{"formula": "Cl substituting for Al at the Σ5 (310)[001] symmetric tilt grain boundary in CsCl-type RuAl", "case": "substituting on the most open Al site, one solute atom per 0.84 nm²", "xc": "r²SCAN", "remark": "not checked against measurements", "impurity segregation energy with respect to a substitutional lattice site in bulk RuAl (negative if bound) [eV]": -1.83}
{"formula": "amorphous InGaZnO4", "case": "O atom (bonded to 3 In and 1 Zn; 3.25 Å from the defect) at an O vacancy (charge +2; the missing O was bonded to 2 In, 1 Ga and 1 Zn; nearest metals Ga at 2.1 Å, In at 2.4 Å, Zn at 2.6 Å, In at 2.8 Å and Zn at 3.2 Å)", "xc": "r²SCAN", "remark": "not checked against measurements; a learned potential made the glass; includes a lasting rearrangement of the glass; without the cell's charged background, about 0.2 eV higher per unit of positive charge; with the core hole its sign may differ", "initial-state O 1s core-level shift (CLS) from the mean O binding energy in the defect-free film [eV]": -0.54, "initial-state chemical shift of the O 1s XPS binding energy from the same atom's defect-free value [eV]": -0.06}
{"formula": "splitting of chemisorbed SiH₃N(CH₃)₂ into adsorbed SiH₂N(CH₃)₂ and a hydrogen adatom on Si-terminated NbSi₂(101̄2)", "xc": "optB88-vdW//rev-vdW-DF2", "remark": "the same calculation in rev-vdW-DF2 missed its lab check; it probably has a faster way to split", "activation energy from the adsorbed reactant [eV]": 0.08, "transition-state energy referenced to the vapour-phase reactant [eV]": -1.45}
{"formula": "tetragonal HfO₂ in P42/nmc with La at 12.5% and Ge at 6.25% of the cation sites and O vacancies at 3.12% of the O sites for charge neutrality", "case": "fully relaxed Hf₂₆La₄Ge₂O₆₂ supercell, one special quasi-random structure", "xc": "r²SCAN+rVV10", "remark": "this method missed its lab check; the polar phase is strongly distorted; the tetragonal cell is distorted, and is tetragonal only on average", "energy relative to the polar orthorhombic Pca2_1 phase [meV per formula unit]": -44.3}
{"formula": "Mg substituting for Hf in a TiN(001)/monoclinic HfO₂(010)/TiN(001) stack", "case": "interface #1, 3.2 Å from the electrode's outermost atomic layer, in the monoclinic phase of HfO₂, CN = 7 (O), 9.4×10¹³/cm²", "xc": "HSE06", "remark": "one site in one model", "electrons donated by the defect to the electrode (Bader)": -0.92, "atoms-in-molecules (AIM) net charge on the magnesium atom [e]": 1.77}
{"formula": "SiO(a) → O(a) + Si(a) dissociation step on the Al/Ir-terminated IrAl(110) facet", "xc": "harmonic transition-state theory on r²SCAN+rVV10//rev-vdW-DF2", "remark": "the same calculation in rev-vdW-DF2 missed its lab check on barriers; only an estimate, as no saddle converged", "log₁₀(k_−1/s⁻¹), reverse step, per site with θ = 1 for each reacting adsorbate, T = 300 °C": 10.0, "log10 of the reactive sticking probability at 300 °C": 0.0}
{"formula": "an isolated pair of neutral As and Ru atoms", "case": "lowest electronic state found", "xc": "scalar-relativistic r²SCAN", "energy difference ΔE between the second-lowest and lowest electronic configurations found at a separation of 0.3 Å [eV]": 0.35, "energy difference ΔE between the second-lowest and lowest electronic configurations found at a separation of 0.5 Å [eV]": 0.88, "energy difference ΔE between the second-lowest and lowest electronic configurations found at a separation of 0.6 Å [eV]": 0.63, "energy difference ΔE between the second-lowest and lowest electronic configurations found at a separation of 0.7 Å [eV]": 0.58, "energy difference ΔE between the second-lowest and lowest electronic configurations found at a separation of 0.8 Å [eV]": 0.05, "energy difference ΔE between the second-lowest and lowest electronic configurations found at a separation of 0.9 Å [eV]": 0.45}
{"formula": "isolated neutral Cl–Mn atom pair", "case": "lowest electronic state found, relative to the separated-atom limit", "xc": "scalar-relativistic LDA", "remark": "not checked against measurements", "interaction energy at a separation of 0.2 Å [eV]": 8125.9, "interaction energy at a separation of 0.25 Å [eV]": 5142.4, "interaction energy at a separation of 0.3 Å [eV]": 3364.3, "interaction energy at a separation of 0.35 Å [eV]": 2286.0, "interaction energy at a separation of 0.4 Å [eV]": 1596.3, "interaction energy at a separation of 0.45 Å [eV]": 1142.7}
{"formula": "wet-etch step in which HF₂⁻(aq) breaks the Ge-Ge bond of GeH(GeH₃)(SiH₃)-GeH₃ (cluster model of SiGe)", "case": "3 extra explicit H2O, [etchant] = 1 M, direct route, no adduct", "xc": "ωB97M-V/SMD//B3LYP-D4", "remark": "this method missed its lab check; ωB97M-V's barriers for Ge and SiGe are far above those from measured etch rates", "gas-phase electronic contribution to ΔG‡ at 25 °C [kJ/mol]": 63.2, "continuum solvation term of the activation Gibbs energy ΔG‡ at 25 °C [kJ/mol]": 43.6, "zero-point correction to the Gibbs free energy barrier at 25 °C [kJ/mol]": -6.5, "ΔH_therm contribution to ΔG‡(25 °C) [kJ/mol]": 5.8, "activation entropy term −TΔS‡ at 25 °C [kJ/mol]": 42.5}
{"formula": "amorphous SiO₂ with 4.1 OH per 100 Å² of surface", "case": "reaction O-H* + TaCl5 → O-TaCl4* + HCl, 1.45 nm² supercell", "xc": "r²SCAN+rVV10", "remark": "one patch of a glass that a learned potential made; the saddle may be that of another motion; the slab has a lower form", "transition-state Bader charge of the reacting Ta atom [e]": 2.67, "transition-state Bader charge of the reacting Cl atom [e]": -0.33}
{"formula": "isolated neutral N–Y atom pair", "case": "lowest-lying state found, central collision (b = 0), energy in the centre-of-mass frame", "xc": "scalar-relativistic r²SCAN", "remark": "not checked against measurements", "r_min(E = 1000 eV) [Å]": 0.4135, "r_min(E = 3000 eV) [Å]": 0.2659}
{"formula": "corundum (alumina)", "case": "C dopant on an O site, charge -1, C2 symmetry, local vibrational mode: the highest of 2", "xc": "r²SCAN", "remark": "its lab check passed, but had no case like this", "harmonic isotope shift ν(¹³C) − ν(¹²C) for substitution of the defect C atom [cm⁻¹]": -29.6}
{"formula": "initially bare AlN(10-10), after replacing 2.2 N per nm² by 3 F each", "case": "reaction N(surface) + 3/2 F2(g) → 3 F(surface) + 1/2 N2(g), 0.93 nm² cell", "xc": "RPBE//r²SCAN+rVV10", "remark": "not checked against measurements", "average ΔE of reaction over the coverage range from zero to the present coverage [eV]": -13.11}
{"formula": "α-Ga2O3", "sg": "R-3c", "case": "Ta on Ga's site, charge +2, no free-carrier scattering, 1e20 defects/cm³", "xc": "r²SCAN + T-matrix and Boltzmann transport", "remark": "this method missed its lab check on dopants that give free carriers; the defect's scattering is probably a little low", "κ_L (⊥ c, 300 K) [W m⁻¹ K⁻¹]": 12.8, "κ_ph(300 K) along c [W m⁻¹ K⁻¹]": 13.8}
{"formula": "WC (tungsten carbide)", "sg": "P6̄m2", "case": "isolated 1.85 nm thick (0001) slab, 13 atomic planes, top and bottom surfaces terminated by tungsten", "xc": "r²SCAN", "remark": "not checked against measurements", "formation energy per atom relative to the bulk compound at 0 K (chemical potential of excess atoms taken from tungsten metal) [eV/atom]": 0.250, "nominal-area surface energy γ (0 K, excess atoms at the chemical potential of bulk W metal) [J m-2]": 3.54}
{"formula": "the aqueous equilibrium [Ga(H2O)6]³⁺ + C2H3O2⁻ ⇌ [Ga(C2H3O2)(H2O)5]²⁺ + H2O", "case": "ligand, in any protonation state: acetate", "xc": "r²SCAN-D4/SMD//B3LYP-D4 with no outer waters", "remark": "the same calculation in ωB97M-V/SMD missed its lab check; the method's mean absolute error on like measurements is 8.8 log units", "log10 of the stability constant at 25 °C": 15.3}